First-principles data

With SOGGA, we obtain for substitutional Y on the Ba site (site 2 of 2) in nine-layer rhombohedral barium ruthenate (sublattice concentration 1/6) (remark: doubtful: it includes the strain energy of another functional's geometry) a substitution energy E_sub of -0.3 eV.
With r2SCAN+D3(BJ), we obtain for Se substituting for As (site 2 of 6) in In4Ga3As6Sb (space group Cm) (1 in 18) (remark: doubtful) a substitution energy E_sub of 0.1 eV.
With r2SCAN, we obtain for substitutional Si on the Bi site (next to 8 Bi and 4 Ca) in Bi6CaLa (space group P4/mmm, No. 123) (sublattice concentration 1/24) (remark: doubtful) a substitution energy E_sub of 1.2 eV.
Calculations on substitutional Zn on the Ag site in AgCuSi2Sr (space group I-4m2, No. 119) (sublattice concentration 1/5) with HSE06 yield a substitution energy E_sub of -0.4 eV.